DFT results

With PET-MAD-S 1.6 (machine-learned potential), we obtain for InRu3Nb2 (P4/mmm, no. 123) a bulk modulus B_0 of 172 GPa. Calculations on NiPtGeSi (Pmm2, no. 25) with PBEsol yield a bulk modulus B_0 of 172 GPa. Calculations on Pt3NiCo5 (P31m, no. 157) with PET-OMat-S (machine-learned potential) yield a bulk modulus B_0 of 209 GPa. Calculations on HgSr (Pm-3m, no. 221) with PET-OMAD-S (machine-learned potential) yield a bulk modulus B_0 of 31 GPa. Calculations on half-Heusler NbIrGe (F-43m) with PBE0+SOC yield a bulk modulus B_0 of 215 GPa. With MACE-MPA-0 (machine-learned potential), we obtain for BiTaCs2O6 (Fm-3m, no. 225) a bulk modulus B_0 of 47 GPa. Calculations on ordered CdS0.25Se0.5Te0.25 (R3m, no. 160) with PBEsol yield a bulk modulus B_0 of 50 GPa. With PET-OMat-S (machine-learned potential), we obtain for BiBaSe3 (C2/m, no. 12) a bulk modulus B_0 of 22 GPa.